* monoclinic ordered Mn₂Se₂.₅S₀.₅ [C2/m]: r2SCAN relative change in magnetic moment per unit volumetric strain, (dM/M)/(dV/V) 0.29, bulk modulus −V(∂P/∂V) 46.9 GPa
* orthorhombic La₆AsP₄ [Cmcm]: r2SCAN+rVV10 relative change in magnetic moment per unit volumetric strain, (dM/M)/(dV/V) 1.14, bulk modulus −V(∂P/∂V) 65.7 GPa